DFT-r2SCAN run on amorphous In-Ga-Zn oxide (In:Ga:Zn = 4:1:1), O atom (bonded to 1 In, 1 Ga and 2 Zn; 2.69 Å from the defect) at an O vacancy holding one H (charge +1; as H on metal; the missing O was bonded to 2 In, 1 Ga and 1 Zn; nearest metals Ga at 1.9 Å, In at 2.3 Å, Zn at 2.5 Å, In at 2.7 Å and In at 3.9 Å) (remark: such values missed their lab check; a learned potential made the glass) finished: C_Q (e²qQ/h) of ¹⁷O = -3.59 MHz, electric field gradient asymmetry parameter = 0.72
r2SCAN+rVV10//rev-vdW-DF2 run on NH* → H* + N* on NH-precovered Ru(10-15) (8.9 NH/nm²), periodic surface cell of 1.35 square nanometres (remark: the same calculation in rev-vdW-DF2 missed its lab check on clean surfaces' barriers; the layer rearranges into a higher form than its reference, and a lower one may exist) finished: intrinsic activation energy of the surface step, from the adsorbed reactant = 0.91 eV, Ea of the reverse step, with the products adsorbed apart as the reference = 0.96 eV, TS energy shift, covered minus clean surface, gas-referenced = 0.76 eV
rev-vdW-DF2 run on β-Si3N4(0001) with 6.0 NH2 and 6.0 NH per nm², band of the C-H stretch of CH3 bonded to N (mixed with the antisymmetric C-H stretch of CH3 bonded to N; the higher in wavenumber of 2 such; 2 modes per cell) at the reacting site before the step N-Hf(NH2)(NMe2)2* + NH3 → N-Hf(NH2)2(NMe2)* + HNMe2 (earlier: Hf(NMe2)4 binds at N-H and loses NMe2 as HNMe2, then NH3 replaces the grafted group's NMe2 with NH2, releasing HNMe2), 1.5 nm² cell (remark: not checked against measurements) finished: out-of-plane IR intensity per cell = 13 km/mol
harmonic transition-state theory on RPBE//rev-vdW-DF2 run on elementary step Si(CH3)3(OC(CH3)(CHC(CH3)(O)))* → Si(CH3)3* + acac* over Co(0001), acac: acetylacetonate (remark: the reactant is unbound in this method, so this means little) finished: log10(kf/s⁻¹) at 200 °C = -2.0, log10(kf/s⁻¹) at 300 °C = 0.4, log10(kf/s⁻¹) at 400 °C = 2.2
rev-vdW-DF2 run on Ti(CH3C(CH3)O) adsorbed on Si/Ti-terminated C54-TiSi2(131) (axes a < b < c) finished: d_min(Ti–Si), adsorbate Ti to surface Si = 2.52 Å, shortest titanium-titanium bond from adsorbate to surface = 2.74 Å, d_min(O–Ti), adsorbate O to surface Ti = 1.89 Å, adsorbate Ti–C bond length = 2.10 Å, C–C bond length in the adsorbate = 1.51 Å, adsorbate Ti–O bond length = 2.06 Å
DFT-r2SCAN run on α-SnO (P4/nmm), Na on Sn's site next to interstitial H, charge 0, C1 symmetry, local vibrational mode: the 2nd highest of 3, a bend or wag of H across its bond to O finished: mode kinetic energy fraction on the defect H = 0.96, modal KE fraction (O neighbour, 0.98 Å from defect H) = 0.03, tilt of the defect H atom's oscillation direction away from the c-axis = 73 deg
LC-ωPBE-D3(BJ)/SMD//B3LYP-D4 run on the aqueous cleavage of the Si-O bond of Si(OH)-O at a corner of the cage Si4O6, whose other corners bear H (a cluster model of SiO2) by H3PO4, 3 further explicit waters, etchant at 1 mol/L, associative path (remark: this method missed its lab check) finished: Gibbs energy change ΔG for forming the prereaction complex from the separated reactants at 25 °C = 14.9 kJ mol⁻¹, relative Gibbs energy of TS1 (Si-O formation, 25 °C, separated reactants taken as zero) = 36.1 kJ mol⁻¹, G(adduct intermediate) − G(separated reactants) at 25 °C = 25.2 kJ mol⁻¹, ΔG_TS2 (Si-O breaking + H transfer, T = 25 °C, relative to the free reactants) = 53.7 kJ mol⁻¹, Gibbs free energy change from the separated reactants to the product complex at 25 °C = -49.8 kJ mol⁻¹
DFT-r2SCAN run on amorphous In-Ga-Zn oxide (In:Ga:Zn = 1:3:6), Ga atom (bonded to 4 O; to 5 O without the defect; 3.35 Å from the defect) at interstitial H (charge -1; as H on metal; nearest metals Zn at 1.7 Å, Zn at 1.7 Å, Ga at 2.9 Å, Zn at 3.1 Å and Ga at 3.4 Å) (remark: such values missed their lab check; a learned potential made the glass; usually not the lowest form at this charge; the sign means little, as η is near 1) finished: ⁷¹Ga quadrupolar coupling constant C_Q = -27.7 MHz, electric field gradient asymmetry parameter = 0.95
DFT-r2SCAN run on W (No. 229), ordered alloy formed by replacing 1 out of every 16 W atoms with S, neutral W15S supercell, space group P4mm, uniaxial tension along [100], all other stress components relaxed (remark: the cell distorts with no load, and only one orientation of that was followed) finished: energy relative to the unstrained structure at 1% tensile strain = 1.7 meV atom⁻¹, energy relative to the unstrained structure at 2.5% tensile strain = 10.4 meV atom⁻¹, energy relative to the unstrained structure at 5% tensile strain = 38.7 meV atom⁻¹, energy relative to the unstrained structure at 7.5% tensile strain = 80.9 meV atom⁻¹, energy relative to the unstrained structure at 8.8% tensile strain = 105.8 meV atom⁻¹, energy relative to the unstrained structure at 10% tensile strain = 132.3 meV atom⁻¹
PBE0-D3(BJ)/SMD//B3LYP-D4 run on Si–H oxidation in Si(GeH3)(SiH3)2–H (SiGe cluster model) by H2O2(aq), multistep oxidation in 1 M etchant with 3 extra explicit solvent waters (remark: this method missed its lab check) finished: Gibbs energy of activation at 25 °C taken as the largest increase from the reactants or any preceding minimum = 131.7 kJ mol⁻¹, decadic logarithm of the Eyring–Polanyi rate per bond in s⁻¹ at 25 °C with etchant at 1 mol dm⁻³ = -10.3
r2SCAN+rVV10 run on monoclinic HfO2(001) surface after amination, with 3.8 bridging NH2 per nm² and 3.8 bridging OH per nm², band of the bend of OH bonded to two Hf (the 3rd highest in wavenumber of 3 such; 2 modes per cell) at the reacting site after the step N-H* + HfCl4 → N-HfCl3* + HCl, slab model with a cell area of 1.1 nm² (remark: not checked against measurements; the product may have lower forms) finished: out-of-plane IR intensity per cell = 29 km/mol
DFT-r2SCAN run on a-In-Zn-O (cation ratio In:Zn = 1:2), Zn atom (with a share of the trapped electrons; neighbours O at 1.96, 1.99 and 2.02 Å; nearest metal Zn at 2.49 Å; 4.01 Å from the defect) at interstitial H (charge -1; as a hydroxyl; nearest metals Zn at 2.5 Å, Zn at 2.6 Å, Zn at 2.6 Å, In at 2.7 Å and In at 2.7 Å) (remark: not checked against measurements; a learned potential made the glass; it may ionize in a larger cell; metals trap two of the electrons, and in HSE06 such forms are almost never as stable as charge +1; includes a lasting rearrangement of the glass; without the cell's charged background, about 0.2 eV higher per unit of positive charge; with the core hole its sign may differ) finished: initial-state contribution to the Zn 1s binding energy shift from the average over Zn atoms in the defect-free film = 0.71 eV, ΔEB(Zn 1s, initial state) with respect to the same site in the defect-free cell = 0.56 eV